## the gas-phase dissociative ionization e⁻ + Ru(OAc)2 → Ru(OAc)⁺ + OAc + 2 e⁻
ωB97M-V//ωB97X-D3(BJ) results
remark: not checked against measurements
thermochemical threshold at 0 K: 11.94 eV

## the gas-phase dissociative electron attachment e⁻ + Hmmp → (CH3)2COH + CH2OMe⁻ (rearranged), parent molecule: 1-methoxy-2-methyl-2-propanol
PBE0-D3(BJ)//ωB97X-D3(BJ) results
remark: not checked against measurements
thermochemical threshold at 0 K: 1.59 eV